Within r²SCAN, the Fe-Ga compound Fe<sub>3</sub>Ga in I4/mmm, #139 is found to have an average volume of iron atoms by Bader partitioning of 11.9 Å3 and an average volume of gallium atoms by Bader partitioning of 13.0 Å3.
Within r2SCAN+rVV10, LiTl<sub>2</sub>PaS<sub>4</sub> (lithium thallium protactinium sulfide) in P2/m, #10 is found to have a theoretical smallest direct gap of 1.54 eV and a theoretical E<sub>g</sub>^SOC of 0.94 eV.
the Sr-Pt-In compound Sr<sub>2</sub>Pt<sub>4</sub>In<sub>3</sub> in Cmce, #64 was studied in r²SCAN, where its plasma energy ħω_p equals 3.57 eV, its Fermi velocity v<sub>F</sub> (rms) equals 5.17 ×10⁵ m/s, its ρ<sub>0</sub> × λ equals 21.7 ×10⁻¹⁶ Ω m², its ω<sub>p</sub>,min equals 3.18 eV, its ħω_p (max) equals 3.89 eV and its figure of merit ρλ along the optimal transport axis equals 18.4 ×10⁻¹⁶ Ω m².
CaB<sub>2</sub>C in P4<sub>2</sub>/mbc, #135 was studied in r²SCAN, where its CIELAB lightness L* equals 58, its CIELAB a* equals 2, its b* equals 2 and its chroma (C*<sub>ab</sub>) equals 3.
Within r²SCAN, Zr3Pt5 in P4/mmm is found to have an interband part of Im ε(ω) at a photon energy of 0.5 eV of 46, an interband part of Im ε(ω) at a photon energy of 0.75 eV of 25, an interband part of Im ε(ω) at a photon energy of 1 eV of 21, an interband part of Im ε(ω) at a photon energy of 1.25 eV of 19, an interband part of Im ε(ω) at a photon energy of 1.5 eV of 12 and an interband part of Im ε(ω) at a photon energy of 2 eV of 11.
Ba4CuSb3O12 in Im-3m was studied in HSE06, where its theoretical E<sub>g</sub> equals 0.16 eV.
Within r2SCAN+rVV10, monoclinic Sr4SbPBr2 in P2/m is found to have an electron effective mass for density of states calculations of 0.67 mₑ, an effective conduction band density of states (300 K) of 1.4e+19 per cm³, a splitting between the lowest and second-lowest conduction bands of 0.00 eV, an effective mass (holes) of 0.92 mₑ, a hole DOS effective mass of 2.0 mₑ and a N<sub>V</sub> (300 K) of 7e+19 per cm³.
AgPbPuO<sub>5</sub> (silver lead plutonium oxide) in C2/c, #15 was studied in r²SCAN, where its electron effective mass along an axis tilted 10 degrees from [101] equals 3.4 mₑ, its electron effective mass along an axis tilted 11 degrees from [10−1] equals 4.9 mₑ and its m<sub>e</sub>* along b equals 41 mₑ.